Simulation summary

single Sr atom on freestanding pristine monolayer 1H-WS₂, at the site where it adsorbs
functional: r²SCAN+rVV10
Bader partial charge of strontium: 1.08 e
shortest Sr–S interatomic distance: 2.96 Å

interstitial Sr atom in organosilicate glass (SiCOH) with a single methyl group per Si, charge state +2, averaged over cells
functional: r2SCAN
remark: the glass is a bond-switching model; a saddle is unconfirmed
Bader charge of strontium (Sr) at the saddle point of the diffusion hop: 1.71 e
total spin moment at the transition state (TS) of the hop: 0 μB
nearest-neighbour distance of Sr at the migration saddle point: 2.43 Å
host strain energy at the saddle point of the hop: 1.28 eV

Sr interstitial in hydrogenated amorphous silicon nitride (a-SiN:H, 20 at.% H), charge state 0, averaged over the lowest-energy site in each cell
functional: r2SCAN
remark: the glass is a bond-switching model; the guest binds to a flaw of the glass in some cells
Bader partial charge of strontium: 1.60 e
M_tot: 0 μB

one Sr atom on free-standing pristine monolayer 1H-MoS2, where it lands
functional: r²SCAN+rVV10
Bader partial charge of strontium: 1.57 e
shortest Sr–S interatomic distance: 2.78 Å
shortest Sr–Mo interatomic distance: 3.54 Å

tetragonal STO (I4/mcm, #140), Hf(Ti), charge 0, atom: Sr with 12 O at 2.63 to 2.95 Å, 3.4 Å from the defect
functional: r2SCAN
Sr Bader charge q (ground state): 1.62 e
shift in the QTAIM atomic charge of Sr from its value in the defect-free crystal: -0.01 e

Sr adatom on pristine freestanding monolayer h-BN, at the site where it adsorbs
functional: r²SCAN+rVV10
Bader partial charge of strontium: 0.17 e
Hirshfeld spin moment of Sr: 0.00 μB
M_tot: 0 μB
shortest Sr–N interatomic distance: 3.47 Å
shortest Sr–B interatomic distance: 3.75 Å

single interstitial Sr atom in a-SiO₂, charge state 0, averaged over the lowest-energy site in each cell
functional: r2SCAN
remark: a learned potential made the glass
Bader partial charge of strontium: 1.68 e
M_tot: 0 μB